Simulation summary

* amorphous InGaZnO4 of low density (5.53 g/cm³), Ga atom (bonded to 4 O at 1.82 to 1.85 Å), defect-free, quenched sample 7: DFT (r2SCAN) (remark: such values missed their lab check; a learned potential made the glass) ⁷¹Ga quadrupolar coupling constant C_Q -7.1 MHz, quadrupolar asymmetry 0.23